First-principles data

At the HSE06-D3(BJ)//r2SCAN+rVV10 level, the reaction WF6 → WF5* + F* (dissociative adsorption) on adsorbate-free α-quartz SiO2(0001) slab capped by siloxane linkages (A_cell = 1.44 nm²) (remark: another bond may react more easily; may be largely strain; one edge is a state of the slab's back) shows a calculated thin-slab band gap including surface states with the products adsorbed of 5.12 eV.

According to HSE06-D3(BJ)//r2SCAN+rVV10, the reaction N-SiH3* + N2H4 → N-SiH2(NHNH2)* + H2 (co-reactant's ligand exchange; following N-H* + SiH3(NiPr2) → N-SiH3* + HNiPr2; the grafted Si is bonded to one NH of the surface) on (0001)-oriented beta-Si3N4 with surface concentrations of 6.0 NH2/nm2 and 6.0 NH/nm2 (A_cell = 1.50 nm²) has a calculated band gap of the thin slab before the reaction step (surface states included) of 4.34 eV, a pre-reaction HOMO level of the slab relative to E_vac of -5.15 eV, an energy of the slab's lowest unoccupied state relative to the vacuum level before reaction of -0.81 eV, a calculated thin-slab band gap including surface states after the reaction and removal of any gaseous product of 4.36 eV, an energy of the slab's highest occupied state with respect to vacuum after reaction and desorption of any gaseous byproduct of -5.21 eV and a slab ε_LUMO referenced to the vacuum level (after the step, any evolved gas removed) of -0.85 eV.

At the HSE06-D3(BJ)//r2SCAN+rVV10 level, the etch step (*Si)3SiI + HI(g) → (*Si)2SiI2 + *SiH (HI breaking the Si-Si back bond) on Si(111), with one H on each top Si atom (1.15 nm² cell) (remark: its k-points omit Γ, so the gap may be too wide) shows a calculated initial thin-slab band gap including surface states of 1.85 eV, an E_HOMO (slab, before reaction, vs. vacuum) of -5.48 eV, a slab LUMO energy vs. vacuum before the reaction step of -3.63 eV and a calculated band gap of the thin slab with adsorbed products, including surface states of 1.89 eV.

At the HSE06-D3(BJ)//r2SCAN+rVV10 level, the reaction N2H4(g) + C2H5* → N2H3* + C2H6(g) (exchange with a surface group; the molecule's H atom bonds to the surface group's C atom, and the rest of the molecule stays on the surface) at a surface Al atom on AlN(0001) that is otherwise H-covered (H on three top atoms in four, a neighbouring Al bears H, 1.00 nm² cell) (remark: its k-points omit Γ, so the gap may be too wide; the surface rearranged as it relaxed) shows a calculated band gap of the thin slab before the reaction step (surface states included) of 4.79 eV, a pre-reaction HOMO level of the slab relative to E_vac of -7.87 eV, an energy of the slab's lowest unoccupied state relative to the vacuum level before reaction of -3.08 eV, a calculated E_LUMO − E_HOMO of the thin slab in the TS configuration (surface states counted) of 4.21 eV, a calculated thin-slab band gap including surface states after the reaction and removal of any gaseous product of 4.43 eV and an energy of the slab's highest occupied state with respect to vacuum after reaction and desorption of any gaseous byproduct of -7.13 eV.